First-principles data

At the transition-state theory on HSE06-D3(BJ)//r2SCAN+rVV10 level, the reaction [C6H6N]* + HfI4 → I* + [C6H6N]HfI3 at a full inhibitor layer of aniline (bound by aniline + OH* → C6H6N* + H2O; 4.2 per nm²) on amorphous HfO2 with 6.7 OH/nm² (at a gas pressure of 10 Pa, in a 1.19 nm² simulation cell) (remark: not checked against measurements; from a constrained structure, not a true saddle; one patch of a glass that a learned potential made; with estimated vibrations) shows an Arrhenius activation energy for reaction from the adsorbed state (250 °C) of 1.26 eV, a base-10 logarithm of the unimolecular rate constant from the adsorbed state in s⁻¹ at 250 °C of -0.1, a decadic logarithm of the reverse reaction rate constant, k in s⁻¹, at 250 °C of -0.5 and a log10 of the reactive uptake coefficient at 250 °C of -10.8.
According to HSE06 (partly with r2SCAN force constants) + T-matrix, an iron interstitial defect in C in Fd-3m (q = +1, 1 unpaired spin) (remark: not checked against measurements; leaves out scattering by the defect's spin or reorientation; from a small supercell, whose images affect the defect strongly) has a resonant frequency of phonon–defect scattering of 5.5 THz.
At the r2SCAN on r2SCAN+rVV10 geometries level, reacted GeCl4 (split into Cl3Ge (on Al and O) and Cl (on Al)) on clean (0001)-oriented α-Al2O3 surface (0.73 nm⁻² coverage) (remark: other products may be lower) shows a change in the vacuum energy level from the adsorbate-free to the adsorbate-covered surface of 0.71 eV.
According to r2SCAN with HSE06 band edges, interstitial C in cubic Sc2O3 in Ia-3 (remark: a lower state may be missing; an unsure finite-size correction; the host's gap may be too narrow) has an ε(+2/+4) − Ev of 2.45 eV and an Ec − ε(+2/+4) of 3.24 eV.